* NiSi (Pnma, orthorhombic), C bound to the Si vacancy: r2SCAN (remark: not checked against measurements) common logarithm of the vacancy content per matrix atom that puts half of the C in C–vacancy complexes at 100 °C -21.0, common logarithm of the vacancy content per matrix atom that puts half of the C in C–vacancy complexes at 400 °C -11.9, common logarithm of the vacancy content per matrix atom that puts half of the C in C–vacancy complexes at 800 °C -7.6
* O vacancy near the interface of SiO2 on both polar faces of 4H-SiC, 3.1 Å deep in amorphous SiO2 measured from interface 1, SiO2 on the (0001) Si face of 4H-SiC: r2SCAN (remark: one site in one model; the same calculation in HSE06 missed its lab check) (+2/0) charge transition level above the VBM of 4H-SiC 0.16 eV
* GaP, pair made of a Cd substitutional on Ga and an interstitial H atom (Cd(Ga)–H(i)), charge -1, spin 1/2, about C3v symmetry, nucleus: Cd with 4 P at 2.50 to 2.68 Å, part of the defect, 4.18 Å from the atom with the most spin: PBEsol on HSE06 geometries (remark: this charge is never the stable one) net spin within the atom's Voronoi cell 0.141 electrons
* initially bare α-Al2O3(0001), after replacing 2.9 O per nm² by 2 Cl each, reaction O(surface) + 2 HCl(g) → 2 Cl(surface) + H2O(g), 1.37 nm² cell: r2SCAN+rVV10 (remark: not checked against measurements; a rebuilt layer, which a real surface needn't reach) average reaction energy from zero to this coverage -1.69 eV, incremental reaction energy, averaged from 0.7 per nm² up to this coverage -1.69 eV
* amorphous Ga-Zn oxide (Ga:Zn = 2:1), O atom (bonded to 2 Ga and 1 Zn; 2.72 Å from the defect) at an O vacancy holding one H (charge +1; as H on metal; the missing O was bonded to 2 Ga and 1 Zn; nearest metals Ga at 1.7 Å, Zn at 3.0 Å, Ga at 3.0 Å, Ga at 3.2 Å and Ga at 3.5 Å): HSE06 on r2SCAN geometries (remark: such values missed their lab check; a learned potential made the glass; includes a lasting rearrangement of the glass) ¹⁷O quadrupole coupling constant (C_Q) 4.76 MHz
* Zn atom at the coherent Ir/Ru interface with Ir(111) ∥ Ru(0001), Ir-site substitution 1.1 Å from the interfacial plane, one impurity atom per 0.77 nm², supercell of 1:1 surface unit cells, 0° in-plane rotation, 0.5% and 0.5% strain applied to Ru: r2SCAN (remark: not checked against measurements; an idealized interface, with no sites tried inside the Ru) segregation energy from substitutional solution in bulk iridium (negative when the solute is bound) 0.38 eV
* Si(100)-(2×1), with one OH and one H on each dimer, and every OH on the same side of the row, band of the Si-O stretch of OH bonded to Si (2 modes per cell) at the reacting site before the step O-H* + MoO2Cl2 → O-MoO2Cl* + HCl, 1.2 nm² cell: PBEsol (remark: not checked against measurements; rough, from few k-points) in-plane IR intensity per cell (x + y) 170 km/mol
* a-In–Ga–Zn–O with cation ratio In:Ga:Zn = 3:1:2, In atom (bonded to 6 O; 2.78 Å from the defect) at an O vacancy holding two H (charge +2; as one H on metal and a hydroxyl; the missing O was bonded to 4 In; nearest metals In at 2.1 Å, In at 2.3 Å, In at 2.3 Å, In at 2.6 Å and Ga at 3.5 Å): r2SCAN (remark: not checked against measurements; a learned potential made the glass; without the cell's charged background, about 0.2 eV higher per unit of positive charge; with the core hole its sign may differ) initial-state indium 1s core-electron binding energy minus its mean value in the film without defects 0.56 eV, initial-state In 1s core-level shift (CLS) from the same atom's binding energy in the pristine structure 0.26 eV
* AlH3(N(CH3)3) adsorbed on Ru(0001) precovered with 3.1 Me-amd per nm², 1.59 nm² cell, Me-amd: N,N'-dimethylacetamidinate: optB88-vdW//rev-vdW-DF2 (remark: a rough estimate, and no saddle) E_pen through the adlayer (relative to the gas phase) -0.03 eV
* Si–C bond cleavage in the SiC or SiCO cluster model SiF3-CH2Si(OH)3 by HF2⁻ in aqueous solution, 3 additional explicit H₂O, etchant at 1 mol L⁻¹, associative reaction path: PBE0-D3(BJ)/SMD//B3LYP-D4 (remark: this method missed its lab check) G_rel of the product complex (25 °C, reference: infinitely separated reactants) -120.0 kJ mol⁻¹
* single Ni-for-Si substitution 4.6 Å deep in the Si/Ti-terminated C54-TiSi2(131) slab, indexed with a < b < c: rev-vdW-DF2 height of Ni relative to the top atomic plane of the clean surface -4.55 Å, shift of Ni from its lattice site 0.04 Å, Ni–Si nearest-neighbour distance 2.43 Å, Ni–Ti nearest-neighbour distance 2.59 Å, Bader charge of the nickel atom -0.55 e, maximum host-atom displacement 0.19 Å
* zircon-type HfSiO4, vanadium substitutional on Hf, charge 0, spin 1/2, about D2d symmetry, nucleus: V with 8 O at 2.05 to 2.17 Å, part of the defect and with the most spin: DD-PBE0 on HSE06 geometries net spin within the atom's Voronoi cell 1.052 electrons
* gaseous SnBrI2, name: bromodiiodotin: G0W0@ωB97X-D3(BJ)//ωB97X-D3(BJ) (remark: not checked against measurements) negative of the energy of occupied level 13 relative to vacuum, counted from the highest, degenerate levels grouped 12.4 eV, negative of the energy of occupied level 14 relative to vacuum, counted from the highest, degenerate levels grouped 15.5 eV, negative of the energy of occupied level 15 relative to vacuum, counted from the highest, degenerate levels grouped 16.0 eV, negative of the energy of occupied level 16 relative to vacuum, counted from the highest, degenerate levels grouped 21.3 eV, negative of the energy of occupied level 17 relative to vacuum, counted from the highest, degenerate levels grouped 21.7 eV, negative of the energy of occupied level 18 relative to vacuum, counted from the highest, degenerate levels grouped 24.0 eV
* NH3 on O-precovered Ir(111) (9.7 O/nm²), slab area 1.03 × 10⁻¹⁴ cm² per cell: rev-vdW-DF2 (remark: this method missed its lab check on clean surfaces; the layer rearranges into a higher form than its reference, and a lower one may exist; the search may have missed a lower arrangement of the layer) energy of adsorption (negative = exothermic) -1.19 eV, E_ads − E_ads(clean surface), positive if weaker 0.12 eV
* α-cristobalite SiO2(101) surface with a single-silanol density of 4.9 nm⁻², reaction O-V(NMe2)3* + H2O + H2O → O-V(NMe2)2(OH)* + HNMe2 + H2O (co-reactant's ligand exchange; following O-H* + V(NMe2)4 → O-V(NMe2)3* + HNMe2; the grafted V is bonded to one O of the surface), slab model with a 1.63 nm² lateral cell: ωB97M-V//r2SCAN+rVV10 (remark: not checked against measurements; the reference surface isn't in its lowest form; the reference surface relaxed to a lower form) E_coads of both molecules before reaction, negative = bound -0.53 eV, energy of the separated products relative to the separated reactants -0.11 eV, ΔE_rxn from the separated reactants to the separated products, at the most favourable site found -0.39 eV, energy of reaction from isolated reactants to adsorbed products, before any product desorbs -1.14 eV, combined desorption energy of both gas-phase products 1.03 eV
* ZrN (Fm-3m, cubic), unsupported (110) film with a thickness of 1.13 nm, made, 7-layer slab: PBEsol on rescaled r2SCAN geometries (remark: this method missed its lab check on elements' work functions) Φ 3.27 eV
* NbAl3 (I4/mmm, tetragonal), Pt substitutional on Al (Pt(Al)), most stable of the symmetry-inequivalent sites, chemical-potential limits from the pure elements or the onset of spontaneous vacancies, other compounds neglected: RPBE on r2SCAN geometries (remark: not checked against measurements) solution energy of Pt under Nb-rich conditions, relative to bulk Pt -1.25 eV, solution energy of Pt under Al-rich conditions, relative to bulk Pt -0.70 eV
* t-HfO2, Ag substitutional on Hf (Ag(Hf)): HSE06 (remark: less sure for a partly filled d or f shell; the host's gap may be too narrow) (+/2-) thermodynamic transition level above the valence band edge 1.74 eV, (+/2-) thermodynamic transition level below the conduction band edge 4.59 eV, (2-/3-) thermodynamic transition level above the valence band edge 2.35 eV, (2-/3-) thermodynamic transition level below the conduction band edge 3.98 eV, (3-/4-) thermodynamic transition level above the valence band edge 5.83 eV, (3-/4-) thermodynamic transition level below the conduction band edge 0.51 eV
* cyclo[CCH(O)CH2CH2CHCHCH2CH2]_ad + O_ad → cyclo[CCH(O)CH2CH2CCHCH2CH2]_ad + OH_ad on the (100) surface of Rh: harmonic transition-state theory on optB88-vdW//rev-vdW-DF2 (remark: the same calculation in rev-vdW-DF2 missed its lab check on barriers) log10(kf/s⁻¹) at 200 °C, per site at unit coverages 1.2, log10(kf/s⁻¹) at 300 °C, per site at unit coverages 3.3, log10(kf/s⁻¹) at 400 °C, per site at unit coverages 4.7, log10(k_rev/s⁻¹) at 300 °C, per site at unit coverages 0.7
* In-Ga-O in the amorphous phase (In:Ga at. ratio 1:5), Ga atom (bonded to 5 O; 3.10 Å from the defect) at interstitial H (charge -1; as H on metal; nearest metals Ga at 1.5 Å, Ga at 2.7 Å, Ga at 2.8 Å, Ga at 2.9 Å and Ga at 3.1 Å): r2SCAN (remark: such values missed their lab check; a learned potential made the glass; usually not the lowest form at this charge; the sign means little, as η is near 1) quadrupole interaction constant C_Q of the ⁷¹Ga nucleus 18.2 MHz, asymmetry parameter of the nuclear quadrupole interaction 0.91
* bixbyite In2O3, pair made of a N substitutional on O and an interstitial H atom (N(O)–H(i)), spin magnetic moments of 1 and 0 μB in charge states +3 and +2, respectively, metastable in charge state +2: HSE06 (remark: it has rearranged away from the named sites; one charge is never the lowest (negative U); a lower electronic state was found; the pair isn't bound at some charges; such energies were too low in their lab check) vertical absorption energy for exciting an electron from the defect at charge +2 to the conduction band 2.54 eV
* formation of NH2* and H* from NH3* on the Al/Ni-terminated NiAl(110) slab with NH preadsorbed at a surface density of 6.4 nm⁻², slab area 0.94 × 10⁻¹⁴ cm² per cell: rev-vdW-DF2 (remark: this method missed its lab check on clean surfaces' barriers; the surface itself rearranges) activation energy from the adsorbed reactant 0.95 eV
* hydroxylated wurtzite ZnO(10-10) with 3.0 terminal OH, 3.0 bridging OH and 3.0 H2O per nm², surface O atom (bonded to H and Zn, and to Ti of the adsorbate; accepting an H bond from O; 0.1 Å above the adsorbate-free surface's top heavy atom) beside the adsorbed product of the step O-H* + TiCl4 → O-TiCl3* + HCl, coverage 0.75 × 10¹⁴ cm⁻²: r2SCAN+rVV10 (remark: the product may have lower forms) d_O-H 0.97 Å, d_O-Zn 1.96 Å, O–Ti bond length to the adsorbate 2.09 Å, H···acceptor distance of the hydrogen bond accepted from O 1.94 Å
* the reaction WOF3* → WOF2* + F* on Si-terminated tetragonal WSi2(112) precovered with 12.9 O per nm², 1.24 nm² cell: rev-vdW-DF2 (remark: this method missed its lab check on clean surfaces' barriers; the surface itself rearranges; the layer rearranges into a higher form than its reference, and a lower one may exist; may include a further rebuilding of the surface; a reactant or product has no intact minimum; further bonds break past the saddle) activation energy from the adsorbed reactant 0.03 eV
* 4H-SiC (P63mc), Ga on Si's site next to a vacancy of C, 4H polytype, charge -1, on the C site with 4 Si at 1.89 Å and the Si site with 4 C at 1.89 to 1.90 Å: r2SCAN (remark: such values missed their lab check) initial-state C 1s BE shift vs. pristine bulk (one atom, 3.9 Å from defect center) -0.30 eV
* ScAl (Pm-3m), Ru migration by the vacancy mechanism, on Al's site, paired with a vacancy of Al: PBEsol on r2SCAN geometries (remark: not checked against measurements; the whole cell distorts, so it may depend on the cell's size; an upper bound; activation energies built on it missed their lab check) barrier to long-range 3D migration 2.74 eV, E_saddle,max (solute hops) − E_min (solute–vacancy pair) 2.57 eV
* fluorinated β-Ga2O3(010), with 2.9 terminal F and 8.7 bridging F per nm², etch step *GaF3 + *O + HF(g) + H2O(g) → *GaF3-F + *O-H + H2O(g) (HF splitting its H-F bond over GaF3 and O, with H2O as the proton's relay), 1.37 nm² cell: rev-vdW-DF2//r2SCAN+rVV10 (remark: not checked against measurements; the product is barely a minimum; the surface is metastable, as it has a lower form) ΔE_rxn from isolated reactants to adsorbed products (before desorption) -1.57 eV, desorption energy of the gas-phase product 0.84 eV
* fragmentation of surface-bound Si3H8 into SiH3SiH2 and SiH3 adsorbates on Si-terminated NbSi2(10-12) after preadsorption of 5.2 × 10¹⁴ I atoms/cm², slab area 1.53 × 10⁻¹⁴ cm² per cell: harmonic transition-state theory on RPBE//rev-vdW-DF2 (remark: DFT didn't follow the whole path) log10(reaction probability per collision from the gas) at 300 °C, site blocking by the layer ignored -21.8
* a-In–Ga–Zn–O with cation ratio In:Ga:Zn = 2:1:3, In atom (with a share of the trapped electrons; neighbours O at 2.13, 2.19, 2.23 and 2.29 Å; nearest metal In at 3.00 Å; 3.57 Å from the defect) at interstitial H (charge -1; as a hydroxyl; nearest metals Zn at 2.3 Å, Zn at 2.4 Å, Ga at 2.7 Å, Zn at 2.9 Å and Ga at 3.0 Å): r2SCAN ΔSCF (remark: not checked against measurements; a learned potential made the glass; it may ionize in a larger cell; metals trap two of the electrons, and in HSE06 such forms are almost never as stable as charge +1; without the cell's charged background, about 0.2 eV higher per unit of positive charge) In 3d core-level shift (CLS) from the mean In binding energy in the pristine film -0.59 eV
* Mg-doped antipolar orthorhombic Pbca Hf0.5Zr0.5O2 with 6.25% Mg on the cation sites and 3.12% charge-compensating O vacancies on the O sites, on a (001) polar-phase template at +2% epitaxial strain, in its own energetically favored orientation, one Hf15Zr15Mg2O62 quasirandom configuration: r2SCAN (remark: not checked against measurements) energy relative to the polar o-phase (Pca2_1) film -16.0 meV per formula unit
* β-Si3N4 (P63/m), Re on Si's site, charge 0, spin 1/2, about Cs symmetry, nucleus: Re with 5 N at 1.89 to 2.58 Å, part of the defect and with the most spin: HSE06 (remark: transition-metal guests' couplings missed their lab check; the orbital term is left out, and may be large) anisotropic ¹⁸⁷Re hyperfine constant b (A∥ = a + 2b) -223 MHz
* AlN, Ni substitutional on Al (Ni(Al)), charge -1, spin 1, about Cs symmetry, nucleus: Ni with 4 N at 2.01 to 2.03 Å, part of the defect and with the most spin: DD-PBE0 on HSE06 geometries (remark: transition-metal guests' couplings missed their lab check; the orbital term is left out, and may be large) ⁶¹Ni anisotropic hyperfine interaction constant b (A∥ = a + 2b) 12.0 MHz